compound	symmetry	case	method	remark	result	observed
CdAs2 (cadmium arsenide)	I4122, No. 98	neutral arsenic self-interstitial, 24-atom cell, As-rich	rev-vdW-DF2	doubtful: it includes the strain energy of another functional's geometry	E_f 1.6 eV	-
ScAlN2 (scandium aluminum nitride)	P4/mmm, No. 123	(110) facet, 4.3 Å film	PBE	-	surface energy per unit area 1.0 J/m2	-
Ru-Cu-Al compound RuCuAl4	R-3m, No. 166	(11-20) facet, 4.1 Å film	PBEsol	-	work function φ 4.4 eV	-
Mg2SSe(11-20) slab	R3m, No. 160	4.1 Å film	SevenNet-l3i5+D3(BJ) (machine-learned potential)	-	surface energy per unit area 0.6 J/m2	-
CuSe (copper selenide)	P4/nmm, No. 129	isolated sheet, 2 layers	PBE	-	work function φ 5.5 eV	-
AlN	P-6m2	-	PBE	-	theoretical band gap 1.9 eV	AlN (P63mc): band gap 6.28 eV
HfTiGe2Si2	F222	-	LDA	-	D(E) averaged from about 0.2 eV below to about 0.2 eV above EF 0.349 states/eV per atom	-
ZrGeO4(010) slab	Cmmm, No. 65	6.8 Å film	PBE	-	theoretical band gap 1.8 eV	-
Al2AsP	P-4m2	Se substituting for P, 1 in 8	r²SCAN+SOC	doubtful: it includes the strain energy of another functional's geometry	energy of substitution 0.8 eV	-
Ca2AsCl	P3m1, No. 156	silver substitutional on calcium (6-fold site), under +1.5% of biaxial strain in the (0001) plane (on the ordered crystal's own axes), 1 in 18	PBE	-	highest spin moment of any atom 0.166 Bohr magnetons	-
MoN (molybdenum nitride)	P63/mmc, No. 194	(10-10) facet, 12.4 Å film	r²SCAN	-	D(E) averaged from about 0.2 eV below to about 0.2 eV above EF 0.502 states/eV per atom	-
B5NP4	Cm	neutral P vacancy (site 1 of 4), 30-atom cell	PBE+D3(BJ)	-	theoretical energy of the lowest unoccupied state relative to the highest occupied state 0.000 eV	-